DFT results

| compound | space group | method | enthalpy of mixing ΔH_mix from the Aem2 end members Ag2CuPS4 and Li2CuPS4 [meV/atom] |
|---|---|---|---|
| LiAgCuPS4 | Aem2, no. 39 | r²SCAN | 4.165 |